tetragonal Pr$_{2}$CaSi$_{2}$ (P4/mbm); DFT-r2SCAN; formation energy: -0.7 eV/atom
orthorhombic MgSiAsP (I2$_{1}$2$_{1}$2$_{1}$), temperature: 300, mass of: Si, mass: 116.2; Boltzmann equation in r2SCAN, with Si's mass set to 116.2; share of the lattice thermal conductivity that is tunnelling between modes at 300 K by the Boltzmann equation in r2SCAN, with one element's mass changed: 0.51 %; share of the heat-carrying phonons' scattering that is by four-phonon collisions at 300 K by the Boltzmann equation in r2SCAN, with one element's mass changed: 6.2 %; free path beyond which half of the heat is carried at 300 K by the Boltzmann equation in r2SCAN, with one element's mass changed: 221.0 nm; lattice thermal conductivity along a at 300 K by the Boltzmann equation in r2SCAN, with one element's mass changed: 15.62 W/(m K); lattice thermal conductivity along b at 300 K by the Boltzmann equation in r2SCAN, with one element's mass changed: 16.11 W/(m K); lattice thermal conductivity along c at 300 K by the Boltzmann equation in r2SCAN, with one element's mass changed: 16.50 W/(m K)
triclinic CuGeF$_{6}$ (P$\bar{1}$); DFT-HSE06; computed band gap: 4.8 eV
cubic Ni$_{7}$Mn (Fm$\bar{3}$m); DFT-r2SCAN; largest atomic moment: 3.51 μB; magnetisation: 1.16 T; size of the spin polarisation at Fermi level: 67 %; lead of parallel spins over the best other order: 87 meV per magnetic atom
rhombohedral ZnPdBa$_{2}$ (R3m); rev-vdW-DF2; volume: 37 Å³/atom
rhombohedral NpSr$_{3}$O$_{6}$ (R$\bar{3}$); DFT-r2SCAN; shear modulus: 34 GPa; Young's modulus: 92 GPa
orthorhombic Cu$_{4}$Sc$_{3}$Ge$_{4}$ (Immm); DFT-r2SCAN; density: 6.52 g/cm³; energy above competing phases: -35 meV/atom; cohesive energy: 4.54 eV/atom; states at Fermi level: 0.20 per eV per atom
wolframite-type TaScO$_{4}$, temperature: 300, mass of: Ta, mass: 92.9; Boltzmann equation in r2SCAN, with Ta's mass set to 92.9; share of the lattice thermal conductivity that is tunnelling between modes at 300 K by the Boltzmann equation in r2SCAN, with one element's mass changed: 5.00 %; share of the heat-carrying phonons' scattering that is by four-phonon collisions at 300 K by the Boltzmann equation in r2SCAN, with one element's mass changed: 3.0 %; free path beyond which half of the heat is carried at 300 K by the Boltzmann equation in r2SCAN, with one element's mass changed: 30.5 nm; lattice thermal conductivity along a at 300 K by the Boltzmann equation in r2SCAN, with one element's mass changed: 10.70 W/(m K); lattice thermal conductivity along b at 300 K by the Boltzmann equation in r2SCAN, with one element's mass changed: 7.73 W/(m K); lattice thermal conductivity along c at 300 K by the Boltzmann equation in r2SCAN, with one element's mass changed: 12.82 W/(m K)
stannite Cu2CdSiTe4 (I-42m); AMSET (on HSE06's bands); mobility of electrons in the photodiode: 622.9 cm²/(V s); mobility of holes in the photodiode: 179.0 cm²/(V s)
Ni2Zn3Ge (Fd-3m), (100) surface, no spin; DFT-r2SCAN; work function: 4.4 eV
cubic Nb$_{3}$Te(310) slab (Pm$\bar{3}$n); DFT-r2SCAN; work function: 3.8 eV
hexagonal AlFeMn(10$\bar{1}$0) slab (P6$_{3}$/mmc); DFT-r2SCAN; work function: 3.6 eV